At the RPBE//rev-vdW-DF2 level, the reaction Ru(EtCp)(dmpd)* → Ru(EtCp)* + dmpd* on Ru(10-15) precovered with 11.8 H per nm² (1.69 nm² cell, dmpd: 2,4-dimethylpentadienyl) shows an energy of the transition state relative to the gas-phase reactant of 0.57 eV and an energy of the transition state less that on the clean surface, both relative to the gas of 1.34 eV.
According to RPBE//rev-vdW-DF2, C2H6* dissociation to 2 CH3* on Rh(111) has an energy of the transition state relative to the gas-phase reactant of 2.57 eV.
According to RPBE//rev-vdW-DF2, the reaction Si2H6* → SiH3SiH2* + H* on Si-terminated C54-TiSi2(111) precovered with 10.3 Cl per nm² (1.36 nm² cell) (remark: the layer has a lower arrangement that the search missed; the barrier may be too high, as the path starts above the reactants' lowest state; the surface itself rearranges; counts from the reactant's rearranged layer; the top may be too high, as its layer is in a higher form than the reactant's; may include a further rebuilding of the surface) has an energy of the transition state relative to the gas-phase reactant of 2.57 eV.
At the optB88-vdW//rev-vdW-DF2 level, the bond-breaking step HCOOH* → COOH* + H* on fluorine-precovered molybdenum (110), 7.1 F nm⁻² (1.12 nm² cell) (remark: the same calculation in rev-vdW-DF2 missed its lab check on clean surfaces' barriers; the barrier may be too high, as the path starts above the reactants' lowest state; the layer rearranges into a higher form than its reference, and a lower one may exist; any barrier to entering the layer is left out) shows an energy of the transition state relative to the gas-phase reactant of -0.74 eV.